{"formula": "monoclinic LuY3O6", "sg": "C2, #5", "case": "point defect H_i", "xc": "r2SCAN with HSE06 band edges", "trap level E_t − E_v (+1/−1) [eV]": 3.32, "trap depth E_c − E_t (+1/−1) [eV]": 2.27}
{"formula": "InNbO4", "sg": "P2/c", "case": "In on Nb's site", "xc": "DFT-HSE06", "FWHM at room temperature of the luminescence from electron capture by a centre of charge -1 [eV]": 0.67}
{"formula": "tetragonal BeZnSi2As4", "sg": "I-4, #82", "case": "point defect C_As", "xc": "r2SCAN with HSE06 band edges", "trap level E_t − E_v (0/−1) [eV]": 0.05, "trap depth E_c − E_t (0/−1) [eV]": 1.71}
{"formula": "Tb5Si3B", "sg": "P63/mcm", "case": "(0001) surface, ending in Tb2B over Tb3Si3", "xc": "DFT-r2SCAN", "WF [eV]": 2.17}
{"formula": "monoclinic Bi3SeS3(001)", "sg": "P21/m, #11", "case": "top layer SeS, then 2 Bi", "xc": "r2SCAN+rVV10", "WF [eV]": 3.44}
{"formula": "trigonal SrMg2Bi2", "sg": "P-3m1, #164", "case": "point defect Sr_i, in the growth that favours it most", "xc": "r2SCAN+rVV10 with HSE06 band edges", "remark": "further charges may be stable", "formation energy at the VBM for charge state +2 [eV]": 0.08, "formation energy at the VBM for charge state +1 [eV]": 1.19, "formation energy at the VBM for charge state 0 [eV]": 2.31}
{"formula": "hafnon (hafnium silicate)", "case": "N_O–H_i", "xc": "DFT-HSE06", "remark": "N_O–H_i(-2) is lower with its parts further apart", "metastable trap level E_t − E_v (−1/−2) [eV]": 4.88, "metastable trap depth E_c − E_t (−1/−2) [eV]": 2.36}
{"formula": "tetragonal Sr4As2O(101)", "sg": "I4/mmm, #139", "case": "top layer SrO, then Sr and, on the other side, top layer Sr, then As", "xc": "r2SCAN+rVV10", "mean surface energy γ [J/m2]": 0.77, "depth of empty surface states below the conduction band minimum [eV]": 0.37, "mean direction-averaged surface stress (tensile positive) [N/m]": 0.4}